Computed values

RhCo3Pt in R3m; LDA (VWN); density of states within about 0.2 eV of the Fermi level: 1.332 states/eV per atom; spin polarisation near the Fermi level: -27.55 %; largest spin moment on one atom: 1.744 μB